Formula  Symmetry  Theory  Result
Be4H7Cl  Pmn21  DFT-r2SCAN  mean atoms-in-molecules (AIM) charge on Be 1.67 e; mean atoms-in-molecules (AIM) charge on H -0.83 e; mean atoms-in-molecules (AIM) charge on Cl -0.87 e
AlAgZr  Cmcm  DFT-r2SCAN  average volume of zirconium atoms by Bader partitioning 16.3 Å3; average volume of silver atoms by Bader partitioning 21.4 Å3; average volume of aluminum atoms by Bader partitioning 17.5 Å3
MnBaNa2Cl8  P2/m  r2SCAN+U+rVV10  splitting between the top valence band and the next same-spin band 0.15 eV
Sc4GeC2Sb  P-6m2  DFT-r2SCAN  ε2 at 0.5 eV excluding the intraband (Drude) term 9.2; ε2 at 0.75 eV excluding the intraband (Drude) term 24; ε2 at 1 eV excluding the intraband (Drude) term 11; ε2 at 1.25 eV excluding the intraband (Drude) term 16; ε2 at 1.5 eV excluding the intraband (Drude) term 20; ε2 at 2 eV excluding the intraband (Drude) term 16